First-principles data

Rh (Fm-3m, cubic), cleavage fracture on a (111) plane decorated with Bi_Rh substitutional defects, Bi areal density 4.0 nm⁻², i.e. 1 per 4 in-plane primitive cells, uncharged cell, interlayer spacing 2.19 Å at the cut
functional: r2SCAN
remark: not checked against measurements
rigid ΔW_sep per Bi atom (doped minus pure crystal): -1.80 eV
maximum traction under rigid separation: 25.6 GPa
peak traction change Δσ_max/σ_max,0 relative to the pure crystal: -25.8 %